First-principles data

trigonal bismuth nickel tantalum oxide Bi3Ni2TaO9 [P3c1, trigonal], temperature: 300 / r2SCAN+U (remark: without scattering by spins) / lattice thermal conductivity in its best direction at 300 K by the Boltzmann equation in r2SCAN+U: 1.34 W/(m K) / mean lattice thermal conductivity with one isotope of each element at 300 K by the Boltzmann equation in r2SCAN+U: 1.32 W/(m K) / lattice thermal conductivity along a at 300 K by the Boltzmann equation in r2SCAN+U: 1.31 W/(m K) / lattice thermal conductivity along b at 300 K by the Boltzmann equation in r2SCAN+U: 1.31 W/(m K) / lattice thermal conductivity along c at 300 K by the Boltzmann equation in r2SCAN+U: 1.34 W/(m K)
Cu3MoO6 [Pa-3], temperature: 300 / r2SCAN+U (remark: without scattering by spins) / lattice thermal conductivity in its best direction at 300 K by the Boltzmann equation in r2SCAN+U: 1.56 W/(m K) / mean lattice thermal conductivity with one isotope of each element at 300 K by the Boltzmann equation in r2SCAN+U: 1.56 W/(m K) / lattice thermal conductivity along a at 300 K by the Boltzmann equation in r2SCAN+U: 1.56 W/(m K) / lattice thermal conductivity along b at 300 K by the Boltzmann equation in r2SCAN+U: 1.56 W/(m K) / lattice thermal conductivity along c at 300 K by the Boltzmann equation in r2SCAN+U: 1.56 W/(m K)